{"formula": "the aqueous cleavage of the Zn-O bond of Zn(OH)(H2O)2-OGa(OH)2(H2O) (a cluster model of an oxide of In, Ga, Zn or Sn, such as IGZO or ITO) by acid hydrolysis with H3O⁺", "case": "3 further explicit waters, etchant at 1 mol/L, hydrolysis", "xc": "PBE0-D3(BJ)/SMD//B3LYP-D4", "remark": "this method missed its lab check; the metal has fewer neighbors than in many solids, so may react far more easily than its film; the metal may hold too few waters; ωB97M-V's barriers on metals are below measured ones; forms with a further bridge, which can be much lower, were left out", "Gibbs free energy barrier at 25 °C (largest rise from the reactants or any preceding minimum) [kJ/mol]": 13.0, "log10 of the Eyring rate constant per bond (s⁻¹) at 25 °C and 1 M etchant": 10.5}
{"formula": "aqueous-phase B–F bond scission of [B(OH)₃-F]⁻ by OH⁻", "case": "dissociative route in 1 M etchant with 3 extra explicit solvent waters", "xc": "r2SCAN-D4/SMD//B3LYP-D4", "remark": "this method missed its lab check; continuum solvation is poor at so high a charge", "Gibbs free energy barrier at 25 °C (largest rise from the reactants or any preceding minimum) [kJ/mol]": 49.9, "log10 of the Eyring rate constant per bond (s⁻¹) at 25 °C and 1 M etchant": 4.1}
{"formula": "the aqueous cleavage of the Si-C bond of Si(CH3)2(OH)-CH3 (a cluster model of a low-k organosilicate) by water", "case": "3 further explicit waters, in pure water, dissociative path", "xc": "ωB97M-V/SMD//B3LYP-D4", "remark": "this method missed its lab check", "Gibbs free energy barrier at 25 °C (largest rise from the reactants or any preceding minimum) [kJ/mol]": 205.7, "log10(k_Eyring/s⁻¹) per bond at 25 °C in pure water": -23.2}
{"formula": "aqueous reaction of HOCl with Ge(GeH₃)(OH)₂-GeH₃ (a model cluster for germanium) that oxidizes the Ge–Ge bond", "case": "3 extra explicit H2O, [etchant] = 1 M, multistep oxidation pathway", "xc": "PBE0-D3(BJ)/SMD//B3LYP-D4", "remark": "this method missed its lab check; B3LYP-D4 and ωB97M-V disagree, so the saddle may be misplaced; ωB97M-V's barriers for Ge and SiGe are far above those from measured etch rates", "Gibbs free energy barrier at 25 °C (largest rise from the reactants or any preceding minimum) [kJ/mol]": 82.1, "log10 of the Eyring rate constant per bond (s⁻¹) at 25 °C and 1 M etchant": -1.6}
{"formula": "the aqueous cleavage of the Si-Si bond of SiH(SiH3)2-SiH3 (a cluster model of silicon) by HF2⁻", "case": "3 further explicit waters, etchant at 1 mol/L, associative path", "xc": "DLPNO-CCSD(T)/CBS//B3LYP-D4 plus ωB97M-V/SMD solvation", "remark": "this method missed its lab check", "Gibbs free energy barrier at 25 °C (largest rise from the reactants or any preceding minimum) [kJ/mol]": 122.7, "log10 of the Eyring rate constant per bond (s⁻¹) at 25 °C and 1 M etchant": -8.7}
{"formula": "Si–N bond scission by aqueous HF/CH3COOH in the SiN_x model cluster SiF₃-N(SiH₃)₂", "case": "reactants plus 3 explicit H2O, preformed etchant complex conc. 1 M, associative mechanism", "xc": "ωB97M-V/SMD//B3LYP-D4", "remark": "this method missed its lab check; ωB97M-V's Si-N barriers are far below those from measured etch rates", "effective activation Gibbs energy at 25 °C (maximum rise above the lowest preceding minimum, reactants and off-path minima included) [kJ/mol]": 32.7, "decadic logarithm of the Eyring–Polanyi rate per bond in s⁻¹ at 25 °C with the pre-formed etchant complex at 1 mol dm⁻³": 7.1}
{"formula": "the aqueous cleavage of the Si-N bond of SiF-NH at a corner of the cage Si4(NH)6, whose other corners bear H (a cluster model of silicon nitride) by HF with H3O⁺", "case": "3 further explicit waters, etchant at 1 mol/L, its parts already together, an alternative to the lowest path found, associative path", "xc": "PBE0-D3(BJ)/SMD//B3LYP-D4", "remark": "this method missed its lab check; ωB97M-V's Si-N barriers are far below those from measured etch rates", "Gibbs free energy barrier at 25 °C (largest rise from the reactants or any preceding minimum) [kJ/mol]": 27.8}
{"formula": "the aqueous cleavage of the Si-Si bond of SiH2(OH)-Si(SiH3)(GeH3)2 (a cluster model of SiGe) by F⁻", "case": "3 further explicit waters, etchant at 1 mol/L, associative path", "xc": "ωB97M-V/SMD//B3LYP-D4", "remark": "this method missed its lab check", "Gibbs free energy barrier at 25 °C (largest rise from the reactants or any preceding minimum) [kJ/mol]": 48.8, "log10 of the Eyring rate constant per bond (s⁻¹) at 25 °C and 1 M etchant": 4.2, "dilute-limit log k at 25 °C (k = second-order Eyring rate constant per bond in M⁻¹ s⁻¹)": 4.2}
{"formula": "wet-etch step in which HF in water breaks the Al-F bond of AlF₂(H₂O)₃-F", "case": "1 M etchant, 3 more waters treated explicitly, bond from the metal to the incoming group forms first", "xc": "r2SCAN-D4/SMD//B3LYP-D4", "remark": "this method missed its lab check; ωB97M-V's barriers on metals are below measured ones", "Gibbs free energy barrier at 25 °C (largest rise from the reactants or any preceding minimum) [kJ/mol]": 33.1, "log10 of the Eyring rate constant per bond (s⁻¹) at 25 °C and 1 M etchant": 7.0}
{"formula": "the aqueous cleavage of the Si-O bond of Si(OH)2(O⁻)-OSiH3 (a cluster model of SiO2 in an alkali) by HF2⁻", "case": "3 further explicit waters, etchant at 1 mol/L, associative path", "xc": "ωB97M-V/SMD//B3LYP-D4", "remark": "this method missed its lab check; continuum solvation is poor at so high a charge", "Gibbs free energy barrier at 25 °C (largest rise from the reactants or any preceding minimum) [kJ/mol]": 56.5, "log10 of the Eyring rate constant per bond (s⁻¹) at 25 °C and 1 M etchant": 2.9, "dilute-limit log k at 25 °C (k = second-order Eyring rate constant per bond in M⁻¹ s⁻¹)": 8.5}
{"formula": "acid hydrolysis of the Si–N bond in the silicon nitride cluster model Si(OH)₃-NH₂ by H₃O⁺ in aqueous solution", "case": "2 additional explicit waters, etchant concentration 1 mol/L, associative mechanism, alternative to the lowest-energy path located", "xc": "DLPNO-CCSD(T)/CBS//B3LYP-D4 plus ωB97M-V/SMD solvation", "remark": "this method missed its lab check; ωB97M-V's Si-N barriers are far below those from measured etch rates", "Gibbs free energy barrier at 25 °C (largest rise from the reactants or any preceding minimum) [kJ/mol]": 42.1}
{"formula": "Si–O bond cleavage in Si(OH)₃-OAs(OH)₂ (a cluster model of As-doped oxide) by OH⁻ in aqueous solution", "case": "3 additional explicit H₂O, etchant at 1 mol L⁻¹, associative reaction path", "xc": "LC-ωPBE-D3(BJ)/SMD//B3LYP-D4", "remark": "this method missed its lab check", "Gibbs free energy barrier at 25 °C (largest rise from the reactants or any preceding minimum) [kJ/mol]": 38.6, "log10 of the Eyring rate constant per bond (s⁻¹) at 25 °C and 1 M etchant": 6.0}
{"formula": "wet-chemical oxidation of SiGe by aqueous H₂O₂ as modeled at the Si-Si bond of the SiH(GeH₃)(SiH₃)-SiH₃ cluster", "case": "+3 explicit H2O, 1 M etchant, 1-step oxidation, alternative to the lowest route found", "xc": "PBE0-D3(BJ)/SMD//B3LYP-D4", "remark": "this method missed its lab check", "Gibbs free energy barrier at 25 °C (largest rise from the reactants or any preceding minimum) [kJ/mol]": 124.5}
{"formula": "H₂SO₄-induced Ti–N bond rupture in the oxidized titanium nitride surface model Ti(OH)₃-NHTi(OH)₃ under aqueous conditions", "case": "1 M preassembled etchant plus 3 more explicit water molecules, initial binding of the incoming ligand at the metal, not the lowest channel identified", "xc": "LC-ωPBE-D3(BJ)/SMD//B3LYP-D4", "remark": "this method missed its lab check; the metal has fewer neighbors than in many solids, so may react far more easily than its film; the metal may hold too few waters; ωB97M-V's barriers on metals are below measured ones; forms with a further bridge, which can be much lower, were left out", "Gibbs free energy barrier at 25 °C (largest rise from the reactants or any preceding minimum) [kJ/mol]": 51.7}
{"formula": "Ge–N bond-breaking reaction of Ge(OH)₃-NH₂ (a cluster representing an oxidized germanium nitride surface) with F⁻ in water", "case": "3 additional explicit H₂O, etchant at 1 mol L⁻¹, associative reaction path", "xc": "ωB97M-V/C-PCM//B3LYP-D4", "remark": "this method missed its lab check", "Gibbs free energy barrier at 25 °C (largest rise from the reactants or any preceding minimum) [kJ/mol]": 31.3, "log10 of the Eyring rate constant per bond (s⁻¹) at 25 °C and 1 M etchant": 7.3}
{"formula": "aqueous-phase scission by H₃PO₄ of the silicon–oxygen bond in Si(OH)₃-OPO(OH)₂ (a cluster representing phosphorus-doped silica glass)", "case": "3 additional explicit waters, etchant concentration 1 mol/L, associative mechanism, alternative to the lowest-energy path located", "xc": "PBE0-D3(BJ)/SMD//B3LYP-D4", "remark": "this method missed its lab check", "Gibbs free energy barrier at 25 °C (largest rise from the reactants or any preceding minimum) [kJ/mol]": 43.8}